amorphous InGaZnO4 (a-InGaZnO4), Zn atom (neighbours O at 1.98, 2.00, 2.03, 2.10 and 2.40 Å; nearest metal Ga at 2.88 Å; 4.21 Å from the defect) at an O vacancy holding two H (charge +1; as two H on metals; the missing O was bonded to 2 In, 1 Ga and 1 Zn; nearest metals In at 2.1 Å, Zn at 2.2 Å, Ga at 2.3 Å, In at 2.7 Å and Zn at 3.1 Å); HSE06 on r²SCAN geometries (remark: a learned potential made the glass; the structure isn't a minimum in HSE06; the isotropic part lacks core polarization; this form is never the stable one in HSE06); contact hyperfine coupling to the Zn-67 nucleus 9.8 MHz; principal ⁶⁷Zn hyperfine coupling constant of smallest magnitude 8.1 MHz; principal ⁶⁷Zn HFCC (middle in magnitude) 8.7 MHz; largest-magnitude ⁶⁷Zn A-tensor principal component 12.7 MHz
amorphous Ga-Zn oxide (Ga:Zn = 1:5), Zn atom (neighbours O at 1.94, 1.94 and 1.96 Å; nearest metal Zn at 2.94 Å; 2.03 Å from the defect) at an O vacancy (charge +1; the missing O was bonded to 4 Zn; nearest metals Zn at 1.5 Å, Zn at 2.0 Å, Zn at 2.0 Å, Zn at 2.9 Å and Zn at 3.5 Å); LAK on r²SCAN geometries (remark: not checked against measurements; a learned potential made the glass; the isotropic part lacks core polarization; this form is never the stable one in HSE06); contact hyperfine coupling to the Zn-67 nucleus 81.0 MHz; principal ⁶⁷Zn hyperfine coupling constant of smallest magnitude 74.0 MHz; principal ⁶⁷Zn HFCC (middle in magnitude) 75.0 MHz; largest-magnitude ⁶⁷Zn A-tensor principal component 94.0 MHz
amorphous In-Ga-Zn oxide (In:Ga:Zn = 1:3:6), Zn atom (neighbours O at 2.00, 2.02, 2.03, 2.10 and 2.29 Å; H at 1.79 Å; nearest metal Ga at 2.87 Å; 1.79 Å from the defect) at interstitial H (charge 0; as H on metal; nearest metals Zn at 1.8 Å, Ga at 2.8 Å, Zn at 2.9 Å, Zn at 3.0 Å and Zn at 3.2 Å); LAK on r²SCAN geometries (remark: a learned potential made the glass; the structure isn't a minimum in HSE06; the isotropic part lacks core polarization; this form is never the stable one in HSE06); contact hyperfine coupling to the Zn-67 nucleus -26.1 MHz; principal ⁶⁷Zn hyperfine coupling constant of smallest magnitude -2.4 MHz; principal ⁶⁷Zn HFCC (middle in magnitude) -33.9 MHz; largest-magnitude ⁶⁷Zn A-tensor principal component -42.0 MHz
amorphous Ga-Zn oxide (Ga:Zn = 1:1), Zn atom (neighbours O at 1.85, 1.95 and 1.96 Å; nearest metal Ga at 3.01 Å; 2.14 Å from the defect) at an O vacancy (charge +1; the missing O was bonded to 1 Ga and 2 Zn; nearest metals Ga at 1.7 Å, Zn at 2.0 Å, Zn at 2.1 Å, Zn at 2.9 Å and Zn at 3.8 Å); DFT-r2SCAN (remark: not checked against measurements; a learned potential made the glass; the isotropic part lacks core polarization; this form is never the stable one in HSE06); contact hyperfine coupling to the Zn-67 nucleus -3.0 MHz; principal ⁶⁷Zn hyperfine coupling constant of smallest magnitude 4.2 MHz; principal ⁶⁷Zn HFCC (middle in magnitude) -5.1 MHz; largest-magnitude ⁶⁷Zn A-tensor principal component -8.1 MHz
In-Zn-O in the amorphous phase (In:Zn at. ratio 1:2), Zn atom (neighbours O at 1.91, 2.00, 2.10 and 2.11 Å; H at 1.80 Å; nearest metal In at 3.05 Å; 1.8 Å from the defect) at interstitial H (charge 0; as H on metal; nearest metals Zn at 1.7 Å, Zn at 1.8 Å, Zn at 2.5 Å, Zn at 3.1 Å and In at 3.3 Å); HSE06 on r²SCAN geometries (remark: a learned potential made the glass; the structure isn't a minimum in HSE06; the isotropic part lacks core polarization; this form is never the stable one in HSE06); contact hyperfine coupling to the Zn-67 nucleus -60.8 MHz; principal ⁶⁷Zn hyperfine coupling constant of smallest magnitude -51.2 MHz; principal ⁶⁷Zn HFCC (middle in magnitude) -56.1 MHz; largest-magnitude ⁶⁷Zn A-tensor principal component -75.0 MHz
Ga-Zn-O in the amorphous phase (Ga:Zn at. ratio 1:2), Zn atom (neighbours O at 1.98, 2.03, 2.05, 2.12 and 2.27 Å; H at 1.72 Å; nearest metal Zn at 2.73 Å; 1.72 Å from the defect) at interstitial H (charge 0; as H on metal; nearest metals Zn at 1.7 Å, Ga at 1.9 Å, Ga at 2.7 Å, Zn at 2.9 Å and Ga at 2.9 Å); HSE06 on r²SCAN geometries (remark: a learned potential made the glass; the structure isn't a minimum in HSE06; the isotropic part lacks core polarization; this form is never the stable one in HSE06); contact hyperfine coupling to the Zn-67 nucleus -34.5 MHz; principal ⁶⁷Zn hyperfine coupling constant of smallest magnitude -19.1 MHz; principal ⁶⁷Zn HFCC (middle in magnitude) -37.3 MHz; largest-magnitude ⁶⁷Zn A-tensor principal component -47.2 MHz
amorphous multicomponent oxide with In, Ga and Zn cations in a mole ratio of 2:1:3, Zn atom (neighbours O at 1.92, 1.93, 1.99 and 2.14 Å; H at 1.88 Å; nearest metal Zn at 2.64 Å; 1.88 Å from the defect) at interstitial H (charge 0; as H on metal; nearest metals Zn at 1.6 Å, Zn at 1.7 Å, Zn at 1.9 Å, Zn at 3.2 Å and Zn at 3.2 Å); DFT-r2SCAN (remark: a learned potential made the glass; the structure isn't a minimum in HSE06; the isotropic part lacks core polarization; this form is never the stable one in HSE06); contact hyperfine coupling to the Zn-67 nucleus -16.5 MHz; principal ⁶⁷Zn hyperfine coupling constant of smallest magnitude -9.5 MHz; principal ⁶⁷Zn HFCC (middle in magnitude) -18.8 MHz; largest-magnitude ⁶⁷Zn A-tensor principal component -21.3 MHz
amorphous multicomponent oxide with In, Ga and Zn cations in a mole ratio of 2:1:2, Zn atom (neighbours O at 1.84, 1.87 and 2.16 Å; nearest metal Zn at 2.81 Å; 2.08 Å from the defect) at an O vacancy (charge +1; the missing O was bonded to 1 In and 3 Zn; nearest metals Zn at 1.5 Å, Zn at 2.1 Å, In at 2.5 Å, Zn at 3.5 Å and Ga at 3.6 Å); DFT-r2SCAN (remark: not checked against measurements; a learned potential made the glass; it may ionize in a larger cell; the isotropic part lacks core polarization; this form is never the stable one in HSE06); contact hyperfine coupling to the Zn-67 nucleus 66.6 MHz; principal ⁶⁷Zn hyperfine coupling constant of smallest magnitude 57.8 MHz; principal ⁶⁷Zn HFCC (middle in magnitude) 63.5 MHz; largest-magnitude ⁶⁷Zn A-tensor principal component 78.5 MHz